Calculated properties

tetragonal PdFeOTe (P4/nmm, #129) by PBEsol+DMFT => maximum dynamically screened moment of a d shell in the paramagnetic state 3.114 μB, largest instantaneous d-shell magnetic moment 3.257 μB
BaPdO3 (P63mc) by PBEsol+DMFT => maximum dynamically screened moment of a d shell in the paramagnetic state 0.043 μB, largest instantaneous d-shell magnetic moment 1.110 μB
FePd3Cu (C2/m) by PBEsol+DMFT => maximum dynamically screened moment of a d shell in the paramagnetic state 2.810 μB, largest instantaneous d-shell magnetic moment 2.959 μB
tetragonal Ti4MnSe8 (I-4m2, #119), Mn_Ti^{0}, 26-site supercell by PBEsol+DMFT => maximum dynamically screened moment of a d shell in the paramagnetic state 4.315 μB, largest instantaneous d-shell magnetic moment 4.379 μB
orthorhombic FeCo2B (Pna2_1, #33) by PBEsol+DMFT => maximum dynamically screened moment of a d shell in the paramagnetic state 1.369 μB, largest instantaneous d-shell magnetic moment 2.140 μB, quasiparticle mass enhancement factor m*/mb 2.263
tetragonal Co8Pt (I4/mmm, #139) by PBEsol+DMFT => maximum dynamically screened moment of a d shell in the paramagnetic state 0.768 μB, largest instantaneous d-shell magnetic moment 1.624 μB, quasiparticle mass enhancement factor m*/mb 2.203
half-Heusler TiPtGe (F-43m, #216) by PBEsol+DMFT => maximum dynamically screened moment of a d shell in the paramagnetic state 0.046 μB, largest instantaneous d-shell magnetic moment 1.557 μB
cubic Pb2TiNbO6 (Fm-3m, #225) by PBEsol+DMFT => maximum dynamically screened moment of a d shell in the paramagnetic state 0.162 μB, largest instantaneous d-shell magnetic moment 1.435 μB
tetragonal CrAl2 (I4_1/amd, #141), (0 0 1) slab, thickness t = 11.5 Å by PBEsol+DMFT => maximum dynamically screened moment of a d shell in the paramagnetic state 3.645 μB, largest instantaneous d-shell magnetic moment 3.840 μB
orthorhombic PtRh5Al6 (Cmmm, #65) by PBEsol+DMFT => maximum dynamically screened moment of a d shell in the paramagnetic state 0.045 μB, largest instantaneous d-shell magnetic moment 1.118 μB, quasiparticle mass enhancement factor m*/mb 1.063
MnCo2Al (Fm-3m) by PBEsol+DMFT => maximum dynamically screened moment of a d shell in the paramagnetic state 3.236 μB, largest instantaneous d-shell magnetic moment 3.460 μB
tetragonal YMn2B2 (I4/mmm, #139), Ga_B, 1/10 substitution by PBEsol+DMFT => maximum dynamically screened moment of a d shell in the paramagnetic state 1.431 μB, largest instantaneous d-shell magnetic moment 2.374 μB
Hf4Pd4Te15Cl (P3m1) by PBEsol+DMFT => maximum dynamically screened moment of a d shell in the paramagnetic state 0.047 μB, largest instantaneous d-shell magnetic moment 0.849 μB
L12 MnNi3, Si_Ni, 1/24 substitution by PBEsol+DMFT => maximum dynamically screened moment of a d shell in the paramagnetic state 3.457 μB, largest instantaneous d-shell magnetic moment 3.631 μB
MgZn2NiO4 (Cmmm) by PBEsol+DMFT => maximum dynamically screened moment of a d shell in the paramagnetic state 1.894 μB, largest instantaneous d-shell magnetic moment 1.920 μB
hexagonal CrNi7 (P-6m2, #187), Au_Ni (site 3 of 3), 1/21 substitution by PBEsol+DMFT => maximum dynamically screened moment of a d shell in the paramagnetic state 2.433 μB, largest instantaneous d-shell magnetic moment 3.042 μB
tetragonal BaTiN2 (P4/nmm, #129), substitutional vanadium on the Ti site, 1/8 substitution by PBEsol+DMFT => maximum dynamically screened moment of a d shell in the paramagnetic state 0.732 μB, largest instantaneous d-shell magnetic moment 1.705 μB
LiRhS2 (P-3m1), (10-10) surface, 6.2 Å film by PBEsol+DMFT => maximum dynamically screened moment of a d shell in the paramagnetic state 0.045 μB, largest instantaneous d-shell magnetic moment 1.191 μB
TiNbWAl (P4mm) by PBEsol+DMFT => maximum dynamically screened moment of a d shell in the paramagnetic state 0.088 μB, largest instantaneous d-shell magnetic moment 1.740 μB, quasiparticle mass enhancement factor m*/mb 1.083
trigonal Mg2NiO3 (P-3m1, #164) by PBEsol+DMFT => maximum dynamically screened moment of a d shell in the paramagnetic state 1.887 μB, largest instantaneous d-shell magnetic moment 1.915 μB
hexagonal La3MnGaS7 (P6_3, #173) by PBEsol+DMFT (remark: not the ground state) => maximum dynamically screened moment of a d shell in the paramagnetic state 4.720 μB, largest instantaneous d-shell magnetic moment 4.750 μB
CuAu-type NbIr, Mn_Nb, 1/16 substitution by PBEsol+DMFT => maximum dynamically screened moment of a d shell in the paramagnetic state 0.551 μB, largest instantaneous d-shell magnetic moment 2.159 μB
tetragonal PtNi8 (I4/mmm, #139), (1 1 0) slab, thickness t = 10.6 Å by PBEsol+DMFT => maximum dynamically screened moment of a d shell in the paramagnetic state 0.754 μB, largest instantaneous d-shell magnetic moment 1.049 μB, quasiparticle mass enhancement factor m*/mb 3.399
monoclinic Ir2Co2NiAl5 (P2/m, #10), (1 1 0) slab, thickness t = 7.9 Å by PBEsol+DMFT => maximum dynamically screened moment of a d shell in the paramagnetic state 0.499 μB, largest instantaneous d-shell magnetic moment 1.400 μB, quasiparticle mass enhancement factor m*/mb 1.419